Formula  Symmetry  System  Method  Remark  Result
one Ni adatom on the Ta(110) surface biaxially compressed by 1.5%  -  -  r2SCAN+rVV10  not checked against measurements  activation energy for adatom hopping along the easiest direction 0.468 eV
molybdenite (MoS₂)  P6₃/mmc, hexagonal  N–P defect pair (N_S–P_S), 2H polytype, at the measured lattice, charge 0, C3v symmetry  DFT-PBEsol  the structure may be metastable in r2SCAN  average N–Mo bond length over 3 bonds to the defect N 2.002 Å; phosphorus–nitrogen bond distance in the defect center 2.004 Å
diamond cubic Si  Fd-3m  S on Si's site, charge +2, Td symmetry  RPBE at r2SCAN's lattice  -  mean S–Si distance over 4 neighbors of the defect S atom in a 64-site cell with one k-point 2.432 Å
slab model of the orthorhombic Pca21 ZrO₂ (111) surface (free-standing, 6 cation layers)  -  polar axis c, with 1 × (OH⁻ added on the positive face and H⁺ added on the negative face), doped with 2 La for Zr and 1 O vacancy per 46 Å² cell, dopants in the outermost cation layer at the polarization's positive face  r2SCAN+rVV10  this method missed its lab check; the doped film is only metastable with the dopants in the middle  La segregation energy with respect to the middle of the slab (negative values favour segregation) -1.445 eV per La
α-cristobalite SiO2(101) with 4.9 single silanols per nm²  -  band of the Si-O stretch of OH bonded to Si (the higher in wavenumber of 2 such; one mode per cell) at the reacting site before the step Hf-O-H* + SiMe3(NMe2) → Hf-O-SiMe3* + HNMe2 (earlier: HfCl4 binds at O-H and loses Cl as HCl, then H2O replaces the grafted group's Cl with OH, releasing HCl (three times)), 1.6 nm² cell  r2SCAN+rVV10  such values missed their lab check in r2SCAN+rVV10  vibrational frequency in the harmonic approximation 960 cm⁻¹; harmonic frequency with H replaced by D 958 cm⁻¹
a-Si₃N₄ surface at coverages of 4.3 nm⁻² for NH₂ and 4.3 nm⁻² for NH  -  etch step (*N)2(*NH)Si(OH) + H2O(g) → (*N)2Si(OH)2···*NH2 (H2O adding across the Si-N back bond (to *NH)), at the Si that starts bonded to O at 1.64, N at 1.71, N at 1.79 and N at 1.86 Å, 1.16 nm² cell  rev-vdW-DF2//r2SCAN+rVV10  not checked against measurements; its edge-sharing tetrahedra may be unusually reactive; one patch of a glass that a learned potential made; one site of one small amorphous model; other bonds change too; the surface is metastable, as it has a lower form  relative energy of the product (separated reactants = 0) -0.99 eV
amorphous In-Ga-Zn oxide (In:Ga:Zn = 1:4:1)  -  O atom (neighbours Ga at 1.81 Å (which has 4 O), Zn at 1.98 Å (4 O), In at 2.08 Å (5 O)), defect-free, quenched sample 4, 1 eV broadening, energy scale calibrated to ZnO's measured peak  LAK with a full core hole on r2SCAN geometries  not checked against measurements; a learned potential made the glass  σ_peak (O K-edge absorption, 1st of 3 peaks) 0.89 Mb; oxygen K-edge photoabsorption cross section at peak 2 of 3 0.81 Mb; σ_peak (O K-edge XAS, peak 3 of 3) 0.42 Mb
EtSH adsorbed on bare tetragonal W2N(001), of the β-Mo2N type  -  coverage 0.68 per nm², intact  rev-vdW-DF2  the surface is metastable, as it has a lower form; at best metastable, as a reacted form is lower in r2SCAN+rVV10  shortest S-W bond length between adsorbate and surface 2.48 Å
oxygen vacancy (V_O) in the vicinity of the Si₂N₂O/Si(001) interface  -  4.0 Å into the amorphous Si2N2O from interface 1, at a site bonded to 2 Si  DFT-HSE06  one site in one model; one charge is only metastable; this method missed its lab check; includes rebonding  configuration coordinate displacement ΔQ for the +2/0 transition 10.5 amu^½ Å
amorphous ternary oxide containing gallium and zinc in a mole ratio of 1 to 2  -  Zn atom (bonded to 4 O; 2.68 Å from the defect) at interstitial H (charge +1; as a hydroxyl; nearest metals Ga at 2.2 Å, Ga at 2.4 Å, Zn at 2.5 Å, Zn at 2.7 Å and Zn at 2.9 Å)  HSE06 on r2SCAN geometries  such values missed their lab check; a learned potential made the glass; the sign means little, as η is near 1  ⁶⁷Zn NMR quadrupolar coupling parameter C_Q -24.2 MHz
SiMe4 adsorbed on 4H-SiC(0001), with one H on each top Si atom  -  coverage 1.02 per nm², intact  r2SCAN+rVV10  -  closest-contact distance between adsorbate H and surface H atoms not bonded to each other 2.48 Å
a regular Si-Si bond with added N near the interface of Si4O5N2 on Si(001)  -  0.1 Å into the amorphous Si4O5N2 from interface 2  DFT-HSE06  one site in one model; shallow levels aren't counted; the defect moves or rebonds away from this site  stable charge state q for E_F = E_V (Si) 1 e; equilibrium charge state at E_F = E_C in Si -1 e
rutile TiO2 with 1 Pb for Ti and 2 interstitial H in 16 formula units  -  lowest arrangement found, stress-free, space group P1, the ideal rutile cell's axes a ≤ b, single domain at 0 K and fixed strain  r2SCAN+rVV10 with PBEsol's Born charges and ε∞  this method missed its lab check; the rutile cell can't hold a distortion that may lower it; undoped rutile TiO2 comes out much too soft  mean static relative permittivity 130; static dielectric constant along a 116; static dielectric tensor component ε_bb 109; static dielectric constant along c 166
A-type La₂O₃  -  Zn on the La site (Zn_La), charge -2, spin 1/2, about Cs symmetry, nucleus: Zn with 3 O at 2.13 to 2.14 Å, part of the defect and with the most spin  r2SCAN on HSE06 geometries  this charge is never the stable one  ⁶⁷Zn quadrupolar coupling constant C_Q 6.19 MHz; net spin within the atom's Voronoi cell 0.474 electrons
amorphous Al₂O₃ with 7.2 OH groups/nm²  -  C atom (in a molecule with no bond to the surface; bonded to H, 2 C and Ru; C-C 1.41 to 1.42 Å, C-Ru 2.25 Å; one of 6 alike) of intact adsorbed (benzene)(1,3-cyclohexadiene)ruthenium, coverage 0.90 per nm²  r2SCAN ΔSCF on r2SCAN+rVV10 geometries  its lab check passed, but had no case like this; one small patch, and a learned potential made the glass; the surface is metastable, as it has a lower form  C 1s BE (vs. E_vac of the adsorbate-free surface, one-point calibration to experiment) 289.82 eV
amorphous Ga-Zn oxide (Ga:Zn = 5:1)  -  Ga atom (bonded to 5 O; 3.87 Å from the defect) at an O vacancy (charge +2; the missing O was bonded to 3 Ga; nearest metals Ga at 1.6 Å, Ga at 2.2 Å, Ga at 2.6 Å, Ga at 3.3 Å and Ga at 3.4 Å)  LAK on r2SCAN geometries  such values missed their lab check; a learned potential made the glass; includes a lasting rearrangement of the glass  C_Q (e²qQ/h) of ⁷¹Ga 19.9 MHz